sinoite (Si2N2O), B substituting for Si adjacent to P substituting for Si (B_{Si}–P_{Si}), charge +1, spin 1/2, about C1 symmetry, nucleus: N with 1 B at 1.66 Å and 2 Si at 1.81 to 1.82 Å, with the most spin / HSE06 (remark: not fully relaxed) / l = 1 component of the spin population in the atom's PAW sphere 0.525 electrons
wurtzite ZnO (space group P63mc), vacancy of Zn next to interstitial H, net spin 1 μB at charge 0 and 0 μB at charge -1 / DD-r2SCAN + one-dimensional multiphonon theory with HSE06 coupling (remark: the carrier changes its orbital on the way; from an extrapolated curve; near or past the s-wave limit, so it only shows fast capture; such values missed their lab check badly, and real capture can be far faster) / hole capture cross section by direct multiphonon emission at room temperature for the defect in charge state -1 2.8e-13 cm²
C54 TiSi2 (113) twin boundary with Mg substituting for Si, 1.4 solute atoms per nm², with a the shortest axis and c the longest / r2SCAN (remark: not checked against measurements) / segregation energy at the most favorable site relative to the corresponding bulk TiSi2 site, negative if segregating -1.62 eV
gas-phase dissociative ionization e⁻ + B(NMe2) → B + NMe2⁺ (rearranged) + 2 e⁻ / ωB97M-V//ωB97X-D3(BJ) (remark: not checked against measurements) / thermodynamic threshold (T = 0 K) 11.01 eV
a-InGaZnO (In:Ga:Zn = 3:1:1), In atom (bonded to 6 O; 3.47 Å from the defect) at an O vacancy (charge 0; the missing O was bonded to 1 In and 2 Ga; nearest metals In at 1.4 Å, Ga at 1.8 Å, Ga at 2.3 Å, In at 3.5 Å and In at 3.5 Å) / r2SCAN (remark: such values missed their lab check, which had only other elements; a learned potential made the glass; it may ionize in a larger cell) / ¹¹⁵In NQCC (C_Q) 123 MHz / EFG tensor asymmetry 0.57
a 6-atom Mg cluster on α-cristobalite SiO2(101) with 4.9 single silanols per nm², lowest flat-lying form / r2SCAN+rVV10 (remark: the flat form isn't level) / shortest Mg-Mg distance in the cluster 2.91 Å / d_min(O_surf) 2.14 Å / net spin magnetization of the cluster by Hirshfeld partitioning 0.0 μ_B / cluster–substrate binding energy excluding the relaxation of the detached cluster (positive = bound) 1.47 eV
RhSi (space group No. 62), Ta diffusion via vacancies, on Rh's site, paired with a vacancy of Rh, axes b < a < c / optB86b-vdW on r2SCAN geometries (remark: not checked against measurements; may not be converged with the cell's size) / solute–vacancy binding enthalpy at 0 K (positive when the pair is bound) 0.29 eV
cubic Y2O3, V_{Y}-mediated La_{Y} diffusion, path: the lowest for long-range travel, charge -3 / PBEsol (remark: a rival form or path lies close; not checked against measurements) / volume of migration, defined as +∂Em/∂p -0.7 Å^3 / strain derivative of the migration barrier for biaxial strain in the (001) plane (tensile positive), minimum over orientations -132 meV/% / dE_m/dε for in-plane biaxial strain, (001) plane (ε > 0 in tension, max. over orientations) 138 meV/% / min. dE_m/dε over orientations (uniaxial stress ∥ [110], tensile ε > 0) -140 meV/% / maximum strain derivative of the migration barrier over orientations, uniaxial stress along [110] (tensile strain positive) 88 meV/%
bare (110) face of InP, C atom (in C2H6Al; bonded to 3 H and Al; C-Al 1.95 Å) of the adsorbed product of the step AlMe3 → AlMe2* + Me*, coverage 0.68 per nm² / r2SCAN+rVV10 (remark: the product may have lower forms) / C–H bond length 1.09 Å / z coordinate relative to the highest non-hydrogen atom of the slab without adsorbate 2.9 Å
monoclinic HfO2, Lu substituting for Hf adjacent to Lu substituting for Hf (Lu_{Hf}–Lu_{Hf}), charge -1, spin 1/2, about C1 symmetry, nucleus: Hf with 7 O at 2.05 to 2.21 Å, 2.1 Å from the atom with the most spin / HSE06 (remark: this charge is never the stable one) / net unpaired spin inside the atomic Voronoi polyhedron -0.015 electrons / Ns↑ − Ns↓ in the atom's PAW sphere -0.001 electrons / l = 1 component of the spin population in the atom's PAW sphere -0.001 electrons / Nd↑ − Nd↓ in the atom's PAW sphere -0.016 electrons
bare Ru(0001), loss peak (mostly the antisymmetric deformation of CH3 bonded to Ru and Si) in the infrared difference spectrum (after less before, reacting groups only, field normal to the surface, 20 cm-1 line width) of the step Cl* + SiMe3* → SiMe3Cl (earlier: SiMe3Cl dissociates at its bond to Cl), 1.0 nm² cell / r2SCAN+rVV10 (remark: not checked against measurements; the product may have lower forms) / loss of infrared intensity per cell, expressed as that of a single line of equal height 1.6 km/mol
bare SnO2(110) (rutile), recoil ejection of O from the surface, kick 50° from the outward normal at a random open azimuth to the O atom, which has 2 O-Sn bonds to the surface and is outermost, 1.29 nm² cell at 0 K / r2SCAN+rVV10 on r2SCAN geometries (remark: not checked against measurements; not converged with the k-mesh) / ΔE for removal of neutral O to infinity (all atoms frozen) 5.60 eV